Calculated properties

[DFT (PBEsol)] ZnCd4SSe4 [#44]: lowest ω_opt(Γ) (< 0 if imaginary) = 34.03 cm^-1